Calculations on methanesulfonic acid adsorbed on amorphous SiO2 with 4.1 OH per nm² (1.45 nm² cell) with transition-state theory on r2SCAN+rVV10 (remark: not checked against measurements; one patch of a glass that a learned potential made; the slab has a lower form) yield an Arrhenius activation energy of molecular desorption at 250 °C of 1.16 eV, a log10 of the pre-exponential factor for molecular desorption in s⁻¹ at 250 °C of 18.2, a log10(k_des/s⁻¹) for molecular desorption at 150 °C of 4.4, a log10(k_des/s⁻¹) for molecular desorption at 250 °C of 7.1, a log10(k_des/s⁻¹) for molecular desorption at 350 °C of 8.9 and a log10(k_des/s⁻¹) for molecular desorption at 450 °C of 10.1.